Simulation summary

MS2 run on C15 Cr2Nb finished: magnetic moment per atom = 0.0 Bohr magnetons per atom